First-principles data

Within r2SCAN, the (001) face of SrCaS<sub>2</sub> (strontium calcium sulfide) (P4/mmm, tetragonal) is found to have a specific surface energy of 0.47 J m-2. Li<sub>3</sub>FeO<sub>3</sub> (lithium iron oxide) (Pnma, orthorhombic) was studied in G0W0@HSE06, where its spin-conserving E<sub>g</sub>^dir (G0W0/HSE06) equals 5.65 eV, its exchange splitting of the conduction band minimum from G0W0 on top of HSE06 equals 0.00 eV, its G0W0 quasiparticle band gap with an HSE06 starting point equals 5.65 eV and its VBM exchange splitting ΔE<sub>ex</sub> (G₀W₀/HSE06) equals 0.00 eV. Na2GaH5 (C2/c) was studied in r²SCAN+rVV10 (remark: the crystal is unstable), where its H<sub>2</sub> release energy equals -0.75 eV per molecule. CaY<sub>2</sub>Te<sub>4</sub> (calcium yttrium telluride) (P2/m, monoclinic) was studied in evGW0, where its computed band gap E<sub>g</sub> equals 2.05 eV. Be<sub>4</sub>Te<sub>3</sub>Se (P-4m2, tetragonal) was studied in diffusion Monte Carlo on cohesion (with LDA's fixed nodes, against r²SCAN), where its DMC correction to the cohesive energy equals -0.09 eV/atom. beta-gold monoselenide was studied in optB86b-vdW, where its net spin moment equals 0.00 μB/atom. Within HSE06, CsLiCdTe<sub>2</sub> (cesium lithium cadmium telluride) (I-4m2, tetragonal) is found to have a computed direct gap E<sub>g</sub>^dir of 2.42 eV and a computed band gap with SOC of 2.15 eV. The (10-1) face of NaAu<sub>3</sub>O<sub>4</sub> (sodium gold oxide) (C2/m, monoclinic) was studied in r2SCAN, where its E<sub>vac</sub> − E<sub>VBM</sub> equals 5.11 eV. Within r2SCAN, gamma-tricalcium phosphate is found to have a volumetric mass density of 3.48 g/cm3, an E<sub>compound</sub> − E<sub>competing</sub> phases of 15 meV/atom and a cohesive energy per atom of 5.87 eV/atom. Experimentally, Ca3(PO4)2 (R-3m) has a density of 3.469 g/cm³ (γ (tuite structure), synthetic, X-ray density). Experimentally, Ca3(PO4)2 (phase not stated) has a cohesive energy of 7278 kJ/mol (298.15 K, enthalpy of atomisation at 298 K). Within r2SCAN, hexagonal AlCe<sub>3</sub> (remark: the magnetic order is undecided) is found to have a site magnetic moment (max.) of 0.79 μB, a J<sub>s</sub> of 0.00 T, a magnitude of the spin polarisation P at the Fermi energy of 0.00 % and an energetic preference for ferromagnetism over the lowest-lying alternative ordering of -1 meV per magnetic atom. Within r2SCAN, the (100) surface of Fe3NiSi (P213) is found to have a specific surface energy of 2.36 J m-2. C40 tantalum digermanide was studied in PBEsol, where its volumetric mass density equals 11.42 g/cm3, its E<sub>compound</sub> − E<sub>competing</sub> phases equals -73 meV/atom and its DOS(E<sub>F</sub>) equals 0.41 per eV per atom. When it is measured, the density is 11.392 g/cm³ (CrSi2 type, X-ray density).